r2SCAN run on Sr4Mg3Zn2, slab cut parallel to the (110) plane, thickness t ≈ 8 Å (ordered-cell indices), Ga substitution at the outermost Zn sites finished: workfunction = 2.74 eV
PBEsol+DMFT run on Cu3Se2Cl2 (I213, cubic) finished: maximum dynamically screened moment of a d shell in the paramagnetic state = 0.033 μ_B, largest instantaneous d-shell moment m_inst = 0.460 μ_B, m*/m_band = 1.019
MGGAC run on Mg3IrGa3Ge2 (P-62m, hexagonal), (10-10) surface, t_film = 11.8 Å finished: calculated E_g = 0.00 eV
r2SCAN run on GaAl2PAs2 (C2/m, monoclinic) finished: mean atomic volume = 17.7 Å³/atom
optPBE-vdW run on ZnGa2SnO6 (P-3m1), neutral Sn-on-Ga antisite, 40-atom cell, from the pure elements (remark: doubtful) finished: energy of formation = 1.71 eV
r2SCAN run on La3Li3Bi2Sb2 (I-4, tetragonal) finished: ΔE_f = -0.97 eV atom⁻¹
TASK run on ScCo (Pm-3m, cubic), (110) surface, t_film = 13.0 Å (remark: doubtful) finished: workfunction = 3.87 eV
LDA run on MnB3 (C2/m, monoclinic) finished: net spin moment = 0.21 Bohr magnetons per atom